First-principles data

[PET-OMat-S (machine-learned potential)] L12 AuNi3: lowest optical-branch frequency at the BZ center (negative for an imaginary mode) = 134.8 cm^-1